Calculated properties

formula & symmetry & case & method & remark & formation energy E_f [eV] \\
\hline
MgZn7O8 & #5 & neutral O monovacancy (site 3 of 4), 32-atom cell, μ_i = μ_i(pure element) & r2SCAN meta-GGA & - & 4.55 \\
Y6ZnSe5 & #12 & neutral antisite Zn on the Se sublattice (site 3 of 3), 36-atom cell, μ_i = μ_i(pure element) & DFT (PBEsol) & - & 3.27 \\
Zn6S5Se & #6 & neutral Zn monovacancy (site 2 of 6), 24-atom cell, μ_i = μ_i(pure element) & r2SCAN meta-GGA & - & 4.22 \\
Ta2W5Mo & #55 & neutral W monovacancy (site 2 of 3), 32-atom cell, μ_i = μ_i(pure element) & r2SCAN meta-GGA & - & 4.98 \\
Sc3NbPd12 & #123 & neutral antisite Pd on the Sc sublattice (site 1 of 2), 32-atom cell, μ_i = μ_i(pure element) & SOGGA11 & doubtful: it includes the strain energy of another functional's geometry & 3.37 \\
W2GaSi3 & #99 & neutral antisite W on the Ga sublattice, 24-atom cell, μ_i = μ_i(pure element) & r2SCAN meta-GGA & - & 1.54 \\
CdGa2O4 & P-42m & neutral H interstitial, 28-atom cell, from the pure elements & vdW-DF-cx & doubtful: it includes the strain energy of another functional's geometry & 0.00 \\
Al3N2As & #156 & neutral Al self-interstitial, 48-atom cell, μ_i = μ_i(pure element) & DFT-LDA & doubtful: it includes the strain energy of another functional's geometry & 2.11 \\
Y3Si2 & #127 & neutral Y monovacancy (6-fold site), supercell of 30 atoms, under yttrium-rich conditions & mBEEF & doubtful: it includes the strain energy of another functional's geometry & 2.61 \\
CrCo3 & #123 & neutral antisite Co on the Cr sublattice, supercell of 32 atoms, under cobalt-rich conditions & r2SCAN meta-GGA & doubtful & -1.16 \\
CoAgCu5 & #107 & neutral Cu monovacancy (site 1 of 5), 35-atom cell, μ_i = μ_i(pure element) & PET-OMat-S (machine-learned potential) & - & 1.28 \\
PbAl2ZrO6 & #146 & neutral antisite Zr on the Pb sublattice, 70-atom cell, μ_i = μ_i(pure element) & r2SCAN+rVV10 & - & -1.44 \\
Mn4FeNi5 & #12 & neutral Ni monovacancy (site 3 of 3), 30-atom cell, μ_i = μ_i(pure element) & HSE06 hybrid DFT & doubtful: it includes the strain energy of another functional's geometry & 0.64 \\
Mg4Sn3 & #71 & neutral Sn self-interstitial, supercell of 35 atoms, under magnesium-rich conditions & MACE-MPA-0 (machine-learned potential) & - & 1.70 \\
Hf2SSe3 & #156 & neutral S monovacancy, 24-atom cell, μ_i = μ_i(pure element) & revTPSS & doubtful: it includes the strain energy of another functional's geometry & 4.19 \\
MgTi3C & #221 & neutral C monovacancy, 40-atom cell, μ_i = μ_i(pure element) & OFR2 & doubtful: it includes the strain energy of another functional's geometry & 3.13 \\